monoclinic Mg4 Nb1 O2 S3 (No. 8) by DFT-r2SCAN (remark: doubtful: the cell and its end members may not have kept one structure) -> energy of mixing from Mg4NbO5 and Mg4NbS5 in the I4/m structure 150.2 meV/atom